{"compound": "SrMg2Pt", "space_group": "Cmcm", "system": "(001) surface, 8.1 Å film", "method": "HSE06", "calculated band gap [eV]": 0.00}
{"compound": "monoclinic WAlO4", "space_group": "C2/m", "system": "Zn incorporated on the Al sublattice, 16.7% Zn", "method": "GGA-PBEsol", "calculated gap between filled and empty levels [eV]": 0.344}
{"compound": "cubic Co5Se8", "space_group": "F-43m", "method": "r2SCAN+rVV10", "density of states within about 0.4 eV of the Fermi level [states/eV per atom]": 0.556}
{"compound": "cubic USi3", "space_group": "Pm-3m", "method": "r2SCAN+SOC", "density of states within about 0.4 eV of the Fermi level [states/eV per atom]": 0.802}
{"compound": "monoclinic Ta2Cr2MoFe", "space_group": "C2/m", "method": "MS1", "density of states within about 0.4 eV of the Fermi level [states/eV per atom]": 0.854, "spin polarisation near the Fermi level [%]": 16.41, "largest spin moment on one atom [μB]": 2.094}
{"compound": "hexagonal Y7Rh3", "space_group": "P63mc", "system": "Lu incorporated on the Y sublattice (site 1 of 3), 1 in 28", "method": "r²SCAN", "substitution energy [eV]": -0.11}
{"compound": "SrCaSn", "space_group": "F-43m", "system": "(110) surface, 10.9 Å film", "method": "SCAN", "electron affinity [eV]": 2.70}
{"compound": "tetragonal SrAgCu", "space_group": "I-4m2", "method": "PET-MAD-S 1.6 (machine-learned potential)", "volume [Å³ per atom]": 24.5}
{"compound": "monoclinic ZnSnPSb", "space_group": "Cc", "system": "(010)-oriented surface, 8.4 Å film", "method": "r²SCAN", "surface energy [J/m²]": 0.61}
{"compound": "Sr2Ga2Ge", "space_group": "C2/m", "method": "GGA-PBEsol", "lowest optical phonon at the zone centre (negative if imaginary) [cm⁻¹]": 36.76}
{"compound": "tetragonal TaNb4CN4", "space_group": "I4mm", "method": "r2SCAN+SOC", "density of states within about 0.2 eV of the Fermi level [states/eV per atom]": 0.387}
{"compound": "rhombohedral Mn2Fe4Co", "space_group": "R3m", "system": "(11-20)-oriented surface, 4.9 Å film", "method": "r²SCAN", "surface energy [J/m²]": 2.11}
{"compound": "orthorhombic HfO2", "space_group": "Pca21", "system": "Y incorporated on the Hf sublattice, 6.25% Y", "method": "GGA-PBEsol", "remark": "doubtful: the moment doesn't fit the electron count, so bands are partly filled on this k-mesh", "net spin moment of the cell [μB]": 0.845, "largest spin moment on one atom [μB]": 0.063}
{"compound": "Pd2AuCu2", "space_group": "C2/m", "system": "(001) surface, 12.9 Å film", "method": "TASK", "work function [eV]": 3.98}
{"compound": "cubic Fr3FeF6", "space_group": "Fm-3m", "system": "(110)-oriented surface, 13.5 Å film", "method": "sX-LDA", "calculated band gap [eV]": 6.78}
{"compound": "monoclinic FeHgO", "space_group": "C2/m", "method": "mBEEF", "density of states within about 0.2 eV of the Fermi level [states/eV per atom]": 0.484, "spin polarisation near the Fermi level [%]": -33.02, "largest spin moment on one atom [μB]": 3.093}